{"compound": "pristine Co(0001) compared to a-SiO2 with a surface OH density of 4.1 per nm²", "system": "initial uptake of (2,4-dimethylpentadienyl)(ethylcyclopentadienyl)ruthenium with no inhibitor, precursor pressure at the surface 10 Pa", "method": "transition-state theory on rev-vdW-DF2//r²SCAN+rVV10 (no better than guessing on published processes)", "remark": "this method missed its lab check on sticking probabilities; first steps on ideal surfaces, not a film's selectivity; one patch of a glass that a learned potential made; the limits are for a further step that takes 1 s or no time; the slab has a lower form; this approach missed its lab check on selectivity; uptake on SiO2 is rough", "lower limit of log10 of the uptake rate on Co(0001) over that on SiO2 (150 °C)": -0.1, "upper limit of log10 of the uptake rate on Co(0001) over that on SiO2 (150 °C)": 9.3}